Simulation summary

RPBE on r2SCAN geometries predicts that vacancy-mediated migration of Ga in NbSi<sub>2</sub> in P6<sub>2</sub>22, No. 180 (Si sublattice, paired with V_Si, rich limits at the elemental references or the onset of spontaneous vacancy formation, other compounds not considered) (remark: the same calculation in r2SCAN missed its lab check; diffusion in real samples may be far faster) has a diffusion activation energy at the equilibrium vacancy concentration under Nb-rich conditions of 2.19 eV and a diffusion activation energy at the equilibrium vacancy concentration under Si-rich conditions of 2.98 eV. r2SCAN+rVV10 gives the etch step *GaCl2 + HCl(g) → *GaCl2-Cl + H (on 1 N), where Cl is shared with Ga and Ga (HCl splitting its H-Cl bond) on Cl-covered GaN(0001) having three Cl atoms for each four uppermost Ga (1.05 nm² surface cell) (remark: not checked against measurements; a higher saddle may lie on the way; a lower path may exist; the polar slab has an unscreened field; the saddle covers only a later part of the step; the saddle covers only part of the step) a transition-state energy relative to the final state, E<sub>TS</sub> − E<sub>FS</sub> of 1.05 eV. r2SCAN+rVV10 predicts that Be-substituted rocksalt SrO (1 Be_Sr per 16-f.u. cell) (fully relaxed, space group R3m) (remark: not checked against measurements) has a mean bond distance around Sr of 2.552 Å, a smallest nearest-neighbor distance around Sr of 2.348 Å, a CN_eff(Sr) of 5.8, a greatest distance of any Sr atom from its ideal site of 0.16 Å, a mean bond distance around Be of 1.622 Å and a smallest nearest-neighbor distance around Be of 1.622 Å. r2SCAN+rVV10 gives initially bare 4H-SiC(11-20), after adsorbing 3.7 S per nm² (1.07 nm² cell) a pre-modification mean Bader charge of surface C that becomes bonded to 1 added S of -2.76 e, a Q<sub>Bader</sub> (mean, after modification) of surface C bonded to 1 added S of -2.09 e, an average backbond length to Si before the modification for surface C bound to 1 of the added S (intact backbonds only) of 1.793 Å and a mean bond distance from surface C carrying 1 added S to its back-bonded Si neighbors, intact bonds, after modification of 1.916 Å.